Q: What does B2GP-PLYP-D3(BJ)//ωB97X-D3(BJ) give for the dissociative attachment process e + SiCl$_3$(OH) → Cl + SiCl$_2$(OH)⁻ in the gas phase (remark: not checked against measurements)?
A: The thermochemical threshold energy at 0 K is 2.23 eV.